DFT results

1. a-HfO2 with an OH site density of 6.7 sites/nm², reaction O-H* + AlMe2(OiPr) → O-AlMe(OiPr)* + CH4 (AlMe2(OiPr) = isopropoxodimethylaluminium), 1.19 nm² cell: r²SCAN+rVV10 (remark: one patch of a glass that a learned potential made) H–C separation at the saddle point for the bond that forms 1.32 Å, Al–O separation at the saddle point for the bond that forms 1.80 Å, d_TS(O–H) of the bond cleaved in the reaction 1.35 Å, d_TS(Al–C) of the bond cleaved in the reaction 2.13 Å, lower bound on the magnitude of the imaginary vibrational frequency at the transition state 985 cm-1
2. otherwise clean (110)-oriented GaAs surface, reaction AsH3(g) + CH3* → AsH2* + CH4(g) (exchange with a surface group; the molecule's H atom bonds to the surface group's C atom, and the rest of the molecule stays on the surface) at a surface Ga atom, a neighbouring As bears H, 1.35 nm² cell: r²SCAN+rVV10 TS distance between the H and C atoms that become bonded 1.53 Å, d(As–H) at the TS (bond cleaved) 1.82 Å, d(Ga–C) at the TS (bond cleaved) 2.17 Å, lower bound on the imaginary vibrational wavenumber of the transition state 1204 cm-1
3. methylated amorphous SiO2 with 2.8 Si-CH3/nm² and 1.4 OH/nm² (model of SiOCH), reaction O-H* + Ru(tmm)(CO)3 → O-Ru(CO)3(tmm·H)* (Ru(tmm)(CO)3 = tricarbonyl(trimethylenemethane)ruthenium), 1.45 nm² cell: r²SCAN+rVV10 (remark: one patch of a glass that a learned potential made; the saddle may be that of another motion; the slab may have a lower form) H–C separation at the saddle point for the bond that forms 1.87 Å, Ru–O separation at the saddle point for the bond that forms 2.70 Å, d_TS(O–H) of the bond cleaved in the reaction 0.99 Å, lower bound on the magnitude of the imaginary vibrational frequency at the transition state 77 cm-1, zero-point energy correction to the transition-state energy relative to the separated reactants -0.02 eV
4. hydroxylated ZrO2(-111) in the monoclinic phase, with 4.5 bridging OH/nm², reaction O-H* + Ru(EtCp)2 → O-Ru(EtCp)* + EtCpH (Ru(EtCp)2 = bis(ethylcyclopentadienyl)ruthenium), 1.33 nm² cell: r²SCAN+rVV10 H–C separation at the saddle point for the bond that forms 1.14 Å, Ru–O separation at the saddle point for the bond that forms 2.92 Å, d_TS(O–H) of the bond cleaved in the reaction 1.77 Å, smallest of the 5 scissile ruthenium–carbon bond distances at the transition state 2.19 Å, longest ruthenium–carbon distance in the transition state among the 5 such bonds broken in the reaction 2.39 Å, lower bound on the magnitude of the imaginary vibrational frequency at the transition state 166 cm-1
5. a-TiO2 with an OH site density of 4.1 sites/nm², reaction O-H* + Ru(EtCp)2 → O-Ru(EtCp)* + EtCpH (Ru(EtCp)2 = bis(ethylcyclopentadienyl)ruthenium), 1.46 nm² cell: r²SCAN+rVV10 (remark: one patch of a glass that a learned potential made) H–C separation at the saddle point for the bond that forms 1.11 Å, Ru–O separation at the saddle point for the bond that forms 2.92 Å, d_TS(O–H) of the bond cleaved in the reaction 1.98 Å, smallest of the 5 scissile ruthenium–carbon bond distances at the transition state 2.20 Å, longest ruthenium–carbon distance in the transition state among the 5 such bonds broken in the reaction 2.41 Å, lower bound on the magnitude of the imaginary vibrational frequency at the transition state 174 cm-1
6. a-Al2O3 with an OH site density of 7.2 sites/nm², reaction O-H* + Ru(chd)(CO)3 → O-Ru(CO)3(chd·H)* (Ru(chd)(CO)3 = tricarbonyl(1,3-cyclohexadiene)ruthenium), 1.11 nm² cell: r²SCAN+rVV10 (remark: one patch of a glass that a learned potential made; the slab has a lower form) H–C separation at the saddle point for the bond that forms 1.23 Å, Ru–O separation at the saddle point for the bond that forms 3.18 Å, d_TS(O–H) of the bond cleaved in the reaction 1.75 Å, lower bound on the magnitude of the imaginary vibrational frequency at the transition state 53 cm-1
7. a-Ta2O5 with an OH site density of 4.7 sites/nm², reaction C5H13O2Si* + H* → C3H8 + C2H6O2Si* at a full inhibitor layer of trimethoxy(propyl)silane (bound by Si(nPr)(OMe)3 + H* → SiC5H13O2* + CH4O; 1.6 per nm²), 1.27 nm² cell: r²SCAN+rVV10 (remark: one patch of a glass that a learned potential made; the slab has a lower form) H–C separation at the saddle point for the bond that forms 1.29 Å, d_TS(Si–C) of the bond cleaved in the reaction 2.03 Å, d_TS(O–H) of the bond cleaved in the reaction 1.43 Å, lower bound on the magnitude of the imaginary vibrational frequency at the transition state 1037 cm-1
8. amorphous InGaZnO4 with 6.9 OH per nm², reaction O-AlMe(OiPr)* + H2O → O-Al(OH)(OiPr)* + CH4 (co-reactant's ligand exchange; following O-H* + AlMe2(OiPr) → O-AlMe(OiPr)* + CH4; the grafted Al is bonded to two O of the surface), 1.16 nm² cell: r²SCAN+rVV10 (remark: one patch of a glass that a learned potential made) TS distance between the H and C atoms that become bonded 1.53 Å, TS distance between the Al and O atoms that become bonded 1.90 Å, d(O–H) at the TS (bond cleaved) 1.13 Å, d(Al–C) at the TS (bond cleaved) 2.19 Å, lower bound on the imaginary vibrational wavenumber of the transition state 906 cm-1
9. otherwise clean (11-20)-oriented GaN surface, reaction NH3(g) + CH3* → NH2* + CH4(g) (exchange with a surface group; the molecule's H atom bonds to the surface group's C atom, and the rest of the molecule stays on the surface) at a surface Ga atom, a neighbouring N bears H, 1.14 nm² cell: r²SCAN+rVV10 (remark: the saddle covers only part of the step) TS distance between the H and C atoms that become bonded 1.27 Å, d(N–H) at the TS (bond cleaved) 1.58 Å, d(Ga–C) at the TS (bond cleaved) 2.18 Å, lower bound on the imaginary vibrational wavenumber of the transition state 785 cm-1
10. a-Si3N4 slab terminated by NH2 (4.3 nm⁻²) and NH (4.3 nm⁻²), reaction N-H* + AlMe3 → N-AlMe2* + CH4 (AlMe3 = trimethylaluminium), 1.16 nm² cell: r²SCAN+rVV10 (remark: one patch of a glass that a learned potential made; the slab has a lower form) H–C separation at the saddle point for the bond that forms 1.42 Å, Al–N separation at the saddle point for the bond that forms 1.86 Å, d_TS(N–H) of the bond cleaved in the reaction 1.32 Å, d_TS(Al–C) of the bond cleaved in the reaction 2.18 Å, lower bound on the magnitude of the imaginary vibrational frequency at the transition state 1101 cm-1, zero-point energy correction to the transition-state energy relative to the separated reactants 0.00 eV
11. otherwise clean GaP(001)-2×4 with mixed dimers, reaction H2(g) + CH3* → H* + CH4(g) (exchange with a surface group; the molecule's H atom bonds to the surface group's C atom, and the rest of the molecule stays on the surface) at a surface Ga atom, a neighbouring P bears H, 2.36 nm² cell: r²SCAN+rVV10 TS distance between the H and C atoms that become bonded 1.48 Å, transition-state interatomic distance of the H–H bond broken in the reaction 1.09 Å, d(Ga–C) at the TS (bond cleaved) 2.21 Å, lower bound on the imaginary vibrational wavenumber of the transition state 1440 cm-1
12. Cu2O(100) with a bridging OH density of 5.6 nm⁻², as a model of the native oxide on Cu, reaction O-H* + Ru(C6H6)(chd) → O-Ru(chd)(C6H6·H)* (Ru(C6H6)(chd) = (benzene)(1,3-cyclohexadiene)ruthenium), 1.43 nm² cell: r²SCAN+rVV10 H–C separation at the saddle point for the bond that forms 1.33 Å, Ru–O separation at the saddle point for the bond that forms 2.20 Å, d_TS(O–H) of the bond cleaved in the reaction 1.32 Å, lower bound on the magnitude of the imaginary vibrational frequency at the transition state 1172 cm-1